First-principles data

| Formula | Space group | Case | Method | Remark | Result |
|---|---|---|---|---|---|
| triclinic In₄Sn₃O₁₂ | P1̄, #2 | point defect Na_In | r2SCAN, against HSE06's band edges | - | donor depth below Ec 1.29 eV; acceptor charge transition level referenced to the VBM 1.49 eV; depth of the defect's deepest level from the nearer band edge 1.29 eV |
| MgO (magnesium oxide) | - | point defect Hᵢ | r2SCAN, against HSE06's band edges | - | donor depth below Ec 1.71 eV; depth of the defect's deepest level from the nearer band edge 1.71 eV; acceptor charge transition level referenced to the VBM 4.84 eV; H⁺ interstitial formation energy at the top of the valence band (chemical potential from H₂ gas) -0.61 eV |
| triclinic Sc₄Hf₃O₁₂ | P1̄, #2 | point defect Sb_Hf | r2SCAN, against HSE06's band edges | - | donor depth below Ec 2.53 eV; acceptor charge transition level referenced to the VBM 3.49 eV; depth of the defect's deepest level from the nearer band edge 2.53 eV |
| verbeekite (palladium diselenide) | - | point defect Cdᵢ | a hydrogen-like model (on r2SCAN's band mass) | a hydrogen-like estimate | donor depth below Ec 0.01 eV; depth of the defect's deepest level from the nearer band edge 0.02 eV |
| MgSiO3 | Pbcn | interstitial Ge | r2SCAN, against HSE06's band edges | - | donor depth below Ec 2.77 eV; acceptor charge transition level referenced to the VBM 5.21 eV; depth of the defect's deepest level from the nearer band edge 2.77 eV |
| marcasite iron ditelluride | Pnnm, #58 | point defect Cu_Fe | r2SCAN, against HSE06's band edges | - | donor depth below Ec 0.87 eV; acceptor charge transition level referenced to the VBM 0.53 eV; depth of the defect's deepest level from the nearer band edge 0.53 eV; peak emission energy Eem of the defect 0.51 eV; classical energy barrier to non-radiative capture at the defect 1.39 eV |
| monoclinic TaON (tantalum oxynitride) | C2/m, #12 | point defect Clᵢ | r2SCAN, against HSE06's band edges | - | donor depth below Ec 2.30 eV; depth of the defect's deepest level from the nearer band edge 1.07 eV; acceptor charge transition level referenced to the VBM 1.07 eV |
| Ga2SiSe | I-42d | interstitial H | r2SCAN, against HSE06's band edges | - | donor depth below Ec 0.71 eV; depth of the defect's deepest level from the nearer band edge 0.71 eV; acceptor charge transition level referenced to the VBM 1.05 eV; formation energy of H_i⁺ at the VBM 0.78 eV |